{"formula": "Rh2MoO6", "sg": "P-31m", "xc": "r²SCAN", "formation energy from the elements [eV atom⁻¹]": -1.38}
{"formula": "PtIrSbTe2", "sg": "Pna21", "xc": "r²SCAN+rVV10", "magnetization M [Bohr magnetons per atom]": 0.00}
{"formula": "LiPO3", "sg": "#19", "xc": "HSE", "formation energy from the elements [eV atom⁻¹]": -2.36, "experimental value": "LiPO3 (monoclinic, P2/c): formation enthalpy = -1254.8 kJ/mol (298 K)"}
{"formula": "NOI", "sg": "#62", "xc": "HSE", "calculated minimum direct band gap [eV]": 1.99}